Computed values

formula & case & functional & remark & C_Q (e²qQ/h) of ¹¹⁵In [MHz] & asymmetry parameter η of the electric field gradient tensor \\
\hline
amorphous InGaZnO₄ (a-InGaZnO₄) & In atom (with a share of the trapped electrons; neighbours O at 2.12, 2.18, 2.19 and 2.27 Å; nearest metal Ga at 2.69 Å; 5.23 Å from the defect) at interstitial H (charge -1; as a hydroxyl; nearest metals Ga at 2.4 Å, Zn at 2.7 Å, In at 2.7 Å, Ga at 2.9 Å and Ga at 3.0 Å) & HSE06 on r²SCAN geometries & such values missed their lab check, which had only other elements; a learned potential made the glass; metals trap two of the electrons, and in HSE06 such forms are almost never as stable as charge +1; includes a lasting rearrangement of the glass & 236 & 0.77 \\